First-principles data

Task: estimate the HSE12s result for the (001) facet of L-Mg2NF (d_slab = 10.0 Å).
Answer: E_vac − E_CBM 1.64 eV

Task: estimate the vdW-DF2 result for the (100) facet of Mg2CdZnO4 [I-42m, No. 121] (d_slab = 9.4 Å).
Answer: E_vac − E_CBM 6.45 eV

Task: estimate the r²SCAN result for the (11-20) facet of AgGaTe2 [R3m, No. 160] (d_slab = 11.1 Å).
Answer: E_vac − E_CBM 4.53 eV

Q: What does HSE06+D3 give for a sheet of AuNbS3 [P2_1/m, No. 11] (2L)?
A: The E_vac − E_CBM is 5.30 eV.

Q: What does HSE06+D3 give for a sheet of CdI2 [P-3m1, No. 164] (4L)?
A: The E_vac − E_CBM is 3.65 eV.

Task: estimate the TASK result for the (100) surface of KLi2As [Pmmn] (8.9 Å film).
Answer: E_vac − E_CBM 0.65 eV

Task: estimate the HSE03 result for the (010) facet of Hg2ZnSeTe2 [Cm, No. 8] (d_slab = 6.6 Å).
Answer: E_vac − E_CBM 3.95 eV

Q: What does SOGGA give for the (10-10) facet of K2Mg2Si2O7 [P-31m, No. 162] (d_slab = 4.4 Å)?
A: The E_vac − E_CBM is 1.16 eV.

Q: What does HSE06 give for the (010) facet of Cs2K2OsO4 [C2/m, No. 12] (d_slab = 9.6 Å)?
A: The E_vac − E_CBM is 1.99 eV.

Q: What does MS-PBEl give for the (100) facet of Rb2AgAuH6 [I4/mmm, No. 139] (d_slab = 5.8 Å)?
A: The E_vac − E_CBM is 1.49 eV.

Task: estimate the r²SCAN result for the (010) facet of GaAl4P4As [Cm, No. 8] (d_slab = 7.8 Å).
Answer: E_vac − E_CBM 4.20 eV

Task: estimate the HSE03 result for the (010) facet of InGaAl3Sb5 [Cm, No. 8] (d_slab = 8.8 Å).
Answer: E_vac − E_CBM 3.90 eV

Task: estimate the HSE06 result for the (110) facet of TiVO4 [C222_1, No. 20] (d_slab = 13.8 Å).
Answer: E_vac − E_CBM 4.54 eV

Q: What does HSE06 give for the (010) surface of PbCdSn2Te4 [C2/m] (11.1 Å film)?
A: The E_vac − E_CBM is 3.99 eV.

Q: What does r²SCAN give for a sheet of Cu2CrS4?
A: The E_vac − E_CBM is 5.10 eV.

Task: estimate the LDA result for the (100) facet of Cd3Zn3S4Se2 [C2, No. 5] (d_slab = 12.1 Å).
Answer: E_vac − E_CBM 4.43 eV